Computed values

Crystal, Symmetry, Method, Result
HgSn4S5, I4/mmm, SevenNet-l3i5 (machine-learned potential), wavenumber of the lowest-lying optical phonon at the Brillouin zone centre (negative if imaginary) -87.01 cm-1
CuAu-ordered Ga2PAs, P-4m2, r2SCAN meta-GGA, wavenumber of the lowest-lying optical phonon at the Brillouin zone centre (negative if imaginary) 93.16 cm-1
zirconium titanate (ZrTiO4), I-4m2, DFT (PBE), wavenumber of the lowest-lying optical phonon at the Brillouin zone centre (negative if imaginary) -168.5 cm-1; ε∞ (isotropic average) 5.591
MgCd2STe2, Imm2, DFT (PBE), wavenumber of the lowest-lying optical phonon at the Brillouin zone centre (negative if imaginary) 32.53 cm-1